Calculated properties

single Ti adatom at a close-packed step of Mo(110) by r2SCAN+rVV10 (remark: the slab's magnetism may be an artefact) -> first-neighbor distance to Mo at the foot of the step 2.53 Å, Bader charge at the foot of the step 0.87 e, Hirshfeld spin moment, absolute value, at the step's foot 0.63 Bohr magnetons